{"compound": "MoCr8", "space_group": "I4/mmm, #139", "system": "(101) slab, 8.1 Å thick layer", "method": "HSE06", "remark": "doubtful: it includes the strain energy of another functional's geometry", "surface energy [J/m²]": 3.9}
{"compound": "La2Cu3GaGe4", "space_group": "P-4m2, #115", "system": "indium-on-germanium substitution (In_Ge) (site 1 of 3), 1 out of 16", "method": "HSE06", "substitution energy [eV]": 0.3}
{"compound": "HfZr3Ti2N4", "space_group": "Cm, #8", "method": "r2SCAN", "formation energy [eV per atom]": -1.7}
{"compound": "Y6RuRh5", "space_group": "Cmmm, #65", "method": "PET-OMat-S (machine-learned potential)", "lowest optical phonon at the zone centre (negative if imaginary) [cm⁻¹]": 81.84}
{"compound": "IrPdCuGa", "space_group": "F-43m, #216", "system": "(110) slab, 8.4 Å thick layer", "method": "HISS", "theoretical band gap [eV]": 0.0}
{"compound": "Ag3In2GaSe6", "space_group": "C2, #5", "system": "zinc-on-indium substitution (Zn_In) (site 1 of 3), 1 out of 4", "method": "PBEsol", "substitution energy [eV]": 0.4}
{"compound": "Cu2CdSiSe3Te", "space_group": "Cm", "system": "(010) surface, 4.1 Å film", "method": "PBEsol", "ionization energy [eV]": 5.4}
{"compound": "HgI2", "space_group": "I41/amd", "system": "sheet, 2 layers", "method": "r2SCAN+D3(BJ)", "electron effective mass [electron masses]": 0.35}
{"compound": "RuAsS", "space_group": "P21, #4", "measured": "RuAsS (arsenopyrite type, P21/c): optical gap = 1.2 eV (298 K, approximate, diffuse reflectance)", "method": "evGW@r2SCAN", "theoretical band gap [eV]": 1.6}
{"compound": "Cs2IrClBr5", "space_group": "I4mm, #107", "system": "(100) slab, 3.7 Å thick layer", "method": "r2SCAN", "remark": "doubtful", "theoretical band gap [eV]": 0.2}
{"compound": "SrCaTe4", "space_group": "P4/nbm, #125", "system": "lutetium-on-strontium substitution (Lu_Sr), x_Lu = 12.5%", "method": "r2SCAN", "lattice constant a [Å]": 6.963, "lattice constant c [Å]": 8.182, "mean distance from the doped site to its 8 nearest neighbours [Å]": 3.197, "change in volume per atom [%]": -1.131}
{"compound": "LiIrF6", "space_group": "R-3, #148", "system": "neutral antisite lithium on the iridium sublattice (Li_Ir), 32-atom supercell, elemental reference states", "method": "r2SCAN", "remark": "doubtful", "formation energy [eV]": 5.4}
{"compound": "GeCSi6", "space_group": "Cmm2, #35", "method": "r2SCAN", "density of states within about 0.4 eV of the Fermi level [states/eV per atom]": 0.055}
{"compound": "Ta3W", "space_group": "P4/mmm, #123", "method": "EAM (force field)", "volume [Å³ per atom]": 17}
{"compound": "BaCu2Ga5", "space_group": "Immm", "system": "Co substituting for Cu, 1 in 8", "method": "HSE06", "density of states within about 0.4 eV of the Fermi level [states/eV per atom]": 0.285}
{"compound": "CsBr2", "space_group": "I4/mmm, #139", "system": "(110) slab, 3.4 Å thick layer", "method": "MS1", "remark": "doubtful: it includes the strain energy of another functional's geometry", "surface energy [J/m²]": 0.1}